Simulation summary

Formula	Space group	System	Theory	Remark	Result	measured
hexagonal TiSiC2	P6_3mc, #186	-	PBE	-	direction-averaged hole mass mh (harmonic mean) 0.689 mₑ; polycrystalline shear modulus in the Voigt-Reuss-Hill approximation 77.83 GPa; Young's modulus (Voigt–Reuss–Hill average) 203.8 GPa; single-crystal elastic constant C11 332.4 GPa; single-crystal elastic constant C12 112.3 GPa	-
orthorhombic ordered AlSb0.5As0.5	Pmn2_1, #31	-	LDA	-	direction-averaged hole mass mh (harmonic mean) 0.328 mₑ	-
PbSrZr2O6	P4/mmm	on the lattice of BaSrZr2O6	r²SCAN	doubtful	direction-averaged hole mass mh (harmonic mean) 1.534 mₑ	-
AuCu2I3	P3m1	+2.4% uniaxial strain along [11-20]	PBEsol	-	direction-averaged hole mass mh (harmonic mean) 0.303 mₑ; strain energy Es 1.500 meV per atom; uniaxial stress (tension positive) 0.728 GPa	-
monoclinic ScGaSnO5 (scandium gallium tin oxide)	P2/m, #10	-	PBE	-	direction-averaged hole mass mh (harmonic mean) 5.334 mₑ	-
orthorhombic Zn4SSe2Te	Amm2, #38	-	LDA	-	direction-averaged hole mass mh (harmonic mean) 0.208 mₑ; polycrystalline shear modulus in the Voigt-Reuss-Hill approximation 30.19 GPa; Young's modulus (Voigt–Reuss–Hill average) 79.00 GPa; ν_VRH 0.308; speed of sound (longitudinal, polycrystalline) 4.489 km s⁻¹	-
trigonal Al8Te4Se3S	P3m1, #156	-	PBE+D3(BJ)	-	direction-averaged hole mass mh (harmonic mean) 0.349 mₑ	-
tetragonal SrLaGaO4 (strontium lanthanum gallate)	I4mm, #107	+1.5% biaxial strain parallel to (110)	PBE+D3	doubtful	direction-averaged hole mass mh (harmonic mean) 1.277 mₑ	-
vacancy-ordered double perovskite rubidium hexabromoplatinate	Fm-3m, #225	constrained to the K2PtBr6 lattice	PBE	doubtful	direction-averaged hole mass mh (harmonic mean) 1.200 mₑ	-
tetragonal MgLaScO4 (magnesium lanthanum scandium oxide)	I4mm, #107	constrained to the MgLaLuO4 lattice	SCAN	doubtful	direction-averaged hole mass mh (harmonic mean) 2.122 mₑ	-
monoclinic BaLaBiCl8 (barium lanthanum bismuth chloride)	C2, #5	ε_[010] = +1%, uniaxial	vdW-DF-C09	-	direction-averaged hole mass mh (harmonic mean) 1.645 mₑ	-
Na2TaNbO6	R3	-1% biaxial strain in the (0001) plane	r²SCAN	doubtful	direction-averaged hole mass mh (harmonic mean) 4.698 mₑ	-
rhombohedral LuGa3O6 (lutetium gallium oxide)	R3, #146	-	PBE	doubtful	direction-averaged hole mass mh (harmonic mean) 2.696 mₑ	-
trigonal Mg8S3Se3Te2	P3m1, #156	-	LDA	-	direction-averaged hole mass mh (harmonic mean) 0.480 mₑ	-
rhombohedral ordered Cs0.5K0.5F	R-3m, #166	-	revPBE	doubtful	direction-averaged hole mass mh (harmonic mean) 2.886 mₑ	-
tetragonal ScAuTi2O6 (scandium gold titanium oxide)	I-42m, #121	-	PBE	doubtful	direction-averaged hole mass mh (harmonic mean) 1.178 mₑ	-
tetragonal BiOBr	P4/nmm	+0.75% uniaxial strain along [100]	r2SCAN+D4	doubtful	direction-averaged hole mass mh (harmonic mean) 1.025 mₑ	-
rhombohedral Sc2In2Al3N7 (scandium indium aluminum nitride)	R3m, #160	-3% biaxial strain parallel to (0001)	r²SCAN	-	direction-averaged hole mass mh (harmonic mean) 0.620 mₑ; strain energy Es 34.63 meV per atom; avg. in-plane stress (+ = tension) -18.34 GPa	-
cubic CsRbCd2F6 (cesium rubidium cadmium fluoride)	Fm-3m, #225	+2% [111] uniaxial strain, lateral dimensions fixed	mBJ	doubtful	direction-averaged hole mass mh (harmonic mean) 1.311 mₑ	-
tetragonal Ba3ZrSn2O9 (barium zirconium tin oxide)	P4/mmm, #123	-	LAK	-	direction-averaged hole mass mh (harmonic mean) 1.621 mₑ	-
hexagonal CsBa2AsBr2	P-6m2, #187	-	r²SCAN	doubtful	direction-averaged hole mass mh (harmonic mean) 1.842 mₑ	-
orthorhombic ordered CdSe0.5S0.5	Pmn2_1, #31	+1% biaxial strain parallel to (001)	revPBE	doubtful	direction-averaged hole mass mh (harmonic mean) 0.262 mₑ	-
cubic AlSb (aluminum antimonide)	F-43m, #216	-	SCAN	-	direction-averaged hole mass mh (harmonic mean) 0.188 mₑ	hole mass = 0.4 m_e (zincblende, 300 K)
orthorhombic SnGe2N4	Imma, #74	(001) in-plane biaxial strain of +2%, no out-of-plane cell relaxation	PBE	-	direction-averaged hole mass mh (harmonic mean) 0.721 mₑ	-
MoTe2 (molybdenum ditelluride)	-	isolated sheet	LDA	-	direction-averaged hole mass mh (harmonic mean) 0.657 mₑ	-
monoclinic Cu2Sc2S3Se	C2, #5	external pressure of 1 GPa	GLLB-SC	doubtful	direction-averaged hole mass mh (harmonic mean) 2.191 mₑ	-
tetragonal Pb2ZrSnO6 (lead zirconium tin oxide)	P4mm, #99	ε_[001] = -2.4%, uniaxial	PBEsol	-	direction-averaged hole mass mh (harmonic mean) 0.661 mₑ; strain energy Es 5.365 meV per atom; uniaxial stress (tension positive) -5.088 GPa	-
trigonal selenium	-	(0001) in-plane biaxial strain of +3%, no out-of-plane cell relaxation	LAK	-	direction-averaged hole mass mh (harmonic mean) 0.502 mₑ	unstrained Se (trigonal, P3121): hole mass = 1.4 m_e (density-of-states)
orthorhombic Sr2TiPbO6 (strontium titanium lead oxide)	Amm2, #38	-	PBE	doubtful	direction-averaged hole mass mh (harmonic mean) 1.460 mₑ	-
Sr2ZrHfO6	P4/mmm	on the lattice of Sr2ZrTiO6	r²SCAN	doubtful	direction-averaged hole mass mh (harmonic mean) 1.250 mₑ	-
Sn2PF	Pmn21	-	PBEsol	-	direction-averaged hole mass mh (harmonic mean) 0.469 mₑ	-
orthorhombic SbTaCl8	Cmmm, #65	external pressure of 2 GPa	GLLB-SC	-	direction-averaged hole mass mh (harmonic mean) 0.730 mₑ	-